First-principles data

When tetragonal MgHg₃Se₄ (I-42m) is calculated with r2SCAN+rVV10, the density is 6.93 g/cc, the formation energy ΔE_cp relative to the most competing phases is 36 meV/atom and the atomisation energy per atom is 2.38 eV/atom.